With the study of doping limits (r2SCAN+rVV10, against HSE06's band edges), we obtain for InSiS3 (R-3) a p-type pinning energy relative to the VBM of 0.73 eV, an EC − EF at the n-type doping limit of -0.15 eV and a larger of the doping-limit offsets EC − E_lim(n) and E_lim(p) − EV of 0.73 eV.
With r2SCAN, we obtain for the (112) Y3ZrPt12 surface (P4/mmm) a vacuum work function of 4.27 eV.
Calculations on Ac3TlO (Pm-3m) with r2SCAN+rVV10 yield a D_calc of 10.17 g/cc, a crystal binding energy relative to isolated atoms of 4.72 eV/atom and a Fermi-level density of states of 0.58 per eV per atom.
With r2SCAN, we obtain for the (131) BaHfW2O6 surface (Amm2) (remark: may be polar) a surface energy per unit area of 1.50 J/m^2.
With HSE06, we obtain for Hf2N2Po (P63/mmc) a theoretical VBM–CBM gap of 0.00 eV.
Calculations on the (10-17) surface of Zr2Fe3Ni (R-3m) with r2SCAN yield a vacuum work function of 3.73 eV.
With HSE06, we obtain for mercury titanate (R-3c) a theoretical VBM–CBM gap of 2.79 eV.
With r2SCAN, we obtain for Y2Ru2Sn (Immm) a volume per atom of 21.5 Å³ per atom.
Calculations on K12(AsO5)(AsO4)3 (P1) with an optimally tuned hybrid (PBE-based, with a spin-orbit correction) yield a theoretical energy difference ΔEg between the smallest direct and fundamental band gaps using the optimally tuned (OT) hybrid of 0.00 eV.
Calculations on the (111) ThMnCu4 surface (F-43m) with r2SCAN yield a surface energy per unit area of 1.53 J/m^2.
With PBEsol, we obtain for the (112) ThSiS4 surface (I4_1/a) a surface energy per unit area of 0.41 J/m^2.
With r2SCAN, we obtain for a neutral O vacancy in PbCdTeO6 (P312) a M_tot(with vacancy) − M_tot(pristine) of 0.00 μB.
Calculations on Mg3MnO4 (Cmmm) with r2SCAN+U yield a modulus of elasticity in shear of 112 GPa and an elastic modulus of 274 GPa.
With r2SCAN, we obtain for Y3Cu3P4 (R-3m) a ΔHf of -1.14 eV/atom.
With HSE06, we obtain for SiSe (Cmcm) a theoretical direct band gap of 0.61 eV.
With r2SCAN, we obtain for MoBO3 (R-3c) a D_calc of 5.13 g/cc, a formation energy ΔEcp relative to the most competing phases of 56 meV per atom and a crystal binding energy relative to isolated atoms of 6.23 eV/atom.
Calculations on Sc9Mg3O2 (P-3m1) with r2SCAN (remark: the magnetic order is undecided) yield a site magnetic moment (max.) of 0.04 μB, a μ_0M_s of 0.02 T, a modulus of the electron spin polarization P(EF) of 12 % and an energetic preference for ferromagnetism over the lowest-lying alternative ordering of 0.0 meV per magnetic atom.
With r2SCAN, we obtain for ScPtAs (F-43m) a D_calc of 9.08 g/cc, a formation energy ΔEcp relative to the most competing phases of 16 meV per atom, a crystal binding energy relative to isolated atoms of 5.45 eV/atom and a Fermi-level density of states of 0.00 per eV per atom.
Calculations on bismuth scandate (R-3) with r2SCAN yield a high-frequency dielectric constant ε∞ (r2SCAN) of 4.37.
Calculations on the (100) B20 RuGe surface (P2_13) with RPBE yield a hydrogen adsorption energy calculated with the RPBE functional of -0.08 eV, a sulfur adsorption energy calculated with the RPBE functional of -0.71 eV and a RPBE adsorption energy of H relative to that of S of 0.62 eV.
Calculations on MgFe7Sc15InS32 (R3m) with r2SCAN yield a D_calc of 3.18 g/cc and a crystal binding energy relative to isolated atoms of 5.10 eV/atom.
With r2SCAN, we obtain for Na2Pd3Pt3GeSi3 (Cmmm) a ΔHf of -0.66 eV/atom.
With HSE06, we obtain for CsCu2PaS4 (C2/m) a theoretical direct band gap of 2.25 eV, a theoretical Eg (with SOC) of 1.88 eV, a D_calc of 4.93 g/cc and a formation energy ΔEcp relative to the most competing phases of -86 meV per atom.
Calculations on Ba3RuO5 (P4/mmm) with r2SCAN yield a ΔHf of -2.40 eV/atom.